DFT results

At the PBEsol+D3 level, ZnAlAsSe in R3m (-1% biaxial strain in the (0001) plane) shows a strain energy E_s of 2.116 meV/atom and a ⟨σ_∥⟩ (tension positive) of -1.542 GPa. At the DFT (r2SCAN) level, ordered Sn0.25Si0.75 in R-3m, No. 166 (biaxially strained by +1.5% in the (0001) plane) shows a strain energy E_s of 5.741 meV/atom and a ⟨σ_∥⟩ (tension positive) of 2.529 GPa. At the DFT (r2SCAN) level, ordered Mg0.4Cd0.6S in Imm2, No. 44 (biaxially strained by -1% in the (100) plane) shows a strain energy E_s of 1.374 meV/atom and a ⟨σ_∥⟩ (tension positive) of -0.907 GPa. According to GFN1-xTB (tight binding), GaAl3PAs3 in Cm (-1.5% biaxial strain in the (010) plane, other dimensions held) has a strain energy E_s of 4.970 meV/atom and a ⟨σ_∥⟩ (tension positive) of -2.509 GPa. According to DFT (PBEsol), Cd2HgSe3 in Cc, No. 9 (biaxially strained by +0.75% in the (001) plane) has a strain energy E_s of 0.753 meV/atom and a ⟨σ_∥⟩ (tension positive) of 0.595 GPa. At the SevenNet-0+D3(BJ) (machine-learned potential) level, rhombohedral KNbO3 in R3m (-2% biaxial strain in the (0001) plane) shows a strain energy E_s of 8.791 meV/atom and a ⟨σ_∥⟩ (tension positive) of -5.415 GPa. At the HSE12s level, In7Sn2 in P-31m, No. 162 (biaxially strained by -0.8% in the (11-20) plane) shows a strain energy E_s of 0.697 meV/atom and a ⟨σ_∥⟩ (tension positive) of -0.636 GPa. At the EAM (force field) level, Ag8CuNi in Cmmm (-3% biaxial strain in the (001) plane) shows a strain energy E_s of 10.39 meV/atom and a ⟨σ_∥⟩ (tension positive) of -3.708 GPa. According to r2SCAN+D3(BJ), AuS in C2/m (-2.25% biaxial strain in the (100) plane, other dimensions held) has a strain energy E_s of 8.523 meV/atom and a ⟨σ_∥⟩ (tension positive) of -2.856 GPa. At the DFT (r2SCAN) level, Y6MoO12 in R-3, No. 148 (-3% axial strain in the [11-20] direction) shows a strain energy E_s of 6.897 meV/atom and a uniaxial stress (+ tensile, − compressive) of -5.510 GPa. According to Tersoff (force field), SiGe7 in P-4m2 (-2% uniaxial strain along [110]) has a strain energy E_s of 3.203 meV/atom and a uniaxial stress (+ tensile, − compressive) of -2.278 GPa. According to rev-vdW-DF2, zirconium disulfide in P63mc, No. 186 (biaxially strained by -4.5% in the (0001) plane) has a strain energy E_s of 49.29 meV/atom and a ⟨σ_∥⟩ (tension positive) of -8.275 GPa. At the DFT (r2SCAN) level, InGaAl3N5 in R3m (-1.5% biaxial strain in the (0001) plane) shows a strain energy E_s of 7.543 meV/atom and a ⟨σ_∥⟩ (tension positive) of -6.855 GPa. According to r2SCAN+rVV10, SnGe3Si6 in Imm2 (+3% biaxial strain in the (100) plane, other dimensions held) has a strain energy E_s of 24.43 meV/atom and a ⟨σ_∥⟩ (tension positive) of 5.562 GPa. At the r2SCAN+D3(BJ)-ATM level, KAgC2 in P4/mmm, No. 123 ((110) biaxial strain, ε_∥ = -2.25%, ε_⊥ = 0) shows a strain energy E_s of 14.23 meV/atom and a ⟨σ_∥⟩ (tension positive) of -4.624 GPa. According to vdW-DF3-opt2, BaCaMgTe3 in Cmcm (+3% biaxial strain in the (100) plane) has a strain energy E_s of 8.472 meV/atom and a ⟨σ_∥⟩ (tension positive) of 1.300 GPa. According to PET-MAD-S 1.6 (machine-learned potential), WCo in Pmma, No. 51 ((001) biaxial strain, ε_∥ = +1.5%, ε_⊥ = 0) has a strain energy E_s of 11.67 meV/atom and a ⟨σ_∥⟩ (tension positive) of 9.400 GPa. According to DFT (PBEsol), ordered AlP0.5As0.5 in P-4m2, No. 115 (biaxially strained by -1% in the (110) plane) has a strain energy E_s of 1.632 meV/atom and a ⟨σ_∥⟩ (tension positive) of -1.207 GPa. According to DFT (LDA), Cu2Al2SeS3 in C2, No. 5 (+2% axial strain in the [010] direction) has a strain energy E_s of 1.550 meV/atom and a uniaxial stress (+ tensile, − compressive) of 1.374 GPa. According to DFT (PBEsol), Sr2AlNbO6 in Fm-3m (+2% biaxial strain in the (001) plane, other dimensions held) has a strain energy E_s of 11.09 meV/atom and a ⟨σ_∥⟩ (tension positive) of 7.575 GPa. According to HSE06+D3(BJ), HfZrPtSe6 in P3m1, No. 156 (shear strain of +3.38% between the [11-20] and [1-100] directions) has a strain energy E_s of 4.622 meV/atom and a shear component of the stress tensor of 1.922 GPa. According to DFT (r2SCAN), ordered Sn1.5Si1.5Pb in P3m1, No. 156 ((10-10) biaxial strain, ε_∥ = +1%, ε_⊥ = 0) has a strain energy E_s of 2.298 meV/atom and a ⟨σ_∥⟩ (tension positive) of 1.176 GPa. According to DFT (r2SCAN), Al3GaO4 in P1 (+2.4% uniaxial strain along [001], other dimensions held) has a strain energy E_s of 5.055 meV/atom and a uniaxial stress (+ tensile, − compressive) of 4.503 GPa. At the DFT (LDA) level, silicon phosphide in P-3m1, No. 164 (biaxially strained by +2% in the (0001) plane) shows a strain energy E_s of 8.049 meV/atom and a ⟨σ_∥⟩ (tension positive) of 3.136 GPa.